Computed values

reaction N2H4* → 2 NH2* on Mo(110) precovered with 1.1 PhEt per nm², 1.75 nm² cell, PhEt: ethylbenzene; optB88-vdW//rev-vdW-DF2 (remark: the same calculation in rev-vdW-DF2 missed its lab check on clean surfaces' barriers; the clean surface's cell may differ in width); energy of the transition state less that on the clean surface, both relative to the gas: 0.20 eV